Simulation summary

The neutral point defect S_i in ordered Rb0.5K0.5SbS2 in C2 (32-atom cell) was studied in PBEsol, where its max. displacement of host atoms equals 0.390 angstrom.
A neutral C interstitial in Mg2YAg in F-43m (32-atom cell) was studied in r2SCAN, where its max. displacement of host atoms equals 0.401 angstrom.
A neutral La interstitial in La2MnPt4Si3 in P-4m2 (30-atom cell) was studied in PBEsol (remark: not the ground state), where its max. displacement of host atoms equals 2.253 angstrom.
Within r2SCAN, the neutral point defect Kr_i in MgY2Pd3Al4 in P-4m2 (30-atom cell) is found to have a max. displacement of host atoms of 1.719 angstrom.